Q: What does DFT-HSE06 give for the Co₃Zn (110) surface [P4/mmm] (7.1 Å film) (remark: doubtful: the cells may be in different spin or electronic states, so their differences needn't come from the stated change)?
A: The density of states within about 0.2 eV of the Fermi energy is 0.263 states/eV per atom, the degree of spin polarisation around E_F is 14.03 % and the highest spin magnetic moment among all atomic sites is 2.258 μB.

Q: What does PBEsol+DMFT give for Be at the Mn position in MnAl [Pm3̄m] (12.5% Be)?
A: The largest lasting magnetic moment of any d shell in the paramagnetic regime is 2.371 μB and the instantaneous d-shell moment (maximum over sites) is 2.799 μB.